[DFT-PBEsol] AlAs2In2P (space group P3m1, trigonal): hole mass (harmonic mean over directions) = 0.106 m_e, shear modulus (Hill average) = 32.22 GPa, Young's modulus (Hill average) = 82.81 GPa, elastic constant C11 = 113.4 GPa, elastic constant C12 = 42.64 GPa
[mBEEF] CdMg2 (space group C2/c, monoclinic): calculated band gap = 0.00 eV
[DFT (LDA)] B3N2P (space group I-4m2, tetragonal): mean electron mass = 0.42 electron masses
[OFR2] PbYZr (space group P4/nmm, tetragonal): energy of formation = -0.53 eV per atom
[SG4] ordered MgS0.8Se0.2 (space group I4/mmm, tetragonal) (remark: doubtful): mean electron mass = 0.33 electron masses
[WC] Ti4LiCu (space group Cmmm): density of states within about 0.4 eV of the Fermi level = 0.866 states/eV per atom
[DFT (r2SCAN)] Ni2CuSi (space group I4/mmm): density of states within about 0.2 eV of the Fermi level = 0.503 states/eV per atom, mean Fermi velocity = 5.291 10⁵ m/s, Drude plasma energy (mean over directions) = 6.711 eV, Drude plasma energy (in the basal plane) = 5.783 eV, Drude plasma energy (along c) = 8.260 eV, resistivity times mean free path, ρλ (mean over directions) = 7.732 10⁻¹⁶ Ω m²
[DD-RSH-CAM+SOC] zircon-type LuO4V, uniaxial ε_[110] = +2%, ε⊥ = 0: calculated band gap = 6.09 eV [measured: unstrained LuO4V (I41/amd): band gap = 3.8 eV (single crystal)]